[DFT-r2SCAN] LaAl3N4 [P3_121]: density = 4.64 g/cm3, cohesive energy (E_coh) = 5.72 eV/atom
[DFT-r2SCAN] K2Ba2TeO6 [C2/c], (100) face: E_surf = 0.57 J m-2